First-principles data

compound, symmetry, functional, result
triclinic C15H16N2O3, P-1, HSE06 hybrid DFT, calculated band gap 4.16 eV
tetragonal MgZn2BeO4, I-42m, r²SCAN shifted to the HSE06 gap, refractive index perpendicular to the c axis at 589 nm 1.82; index of refraction for c-polarized light (589 nm) 1.84
orthorhombic Li2CaRhF8, Cmmm, HSE06 hybrid DFT, calculated band gap 2.33 eV
monoclinic Rb2CaThTe4, P2/m, r²SCAN+rVV10 shifted to the HSE06 gap, index of refraction at 589 nm for light polarized 31° from the c-axis 2.52; RI at 589 nm (vibration direction 13° from a) 2.74; refractive index for 589 nm light polarised parallel to the b-axis 2.76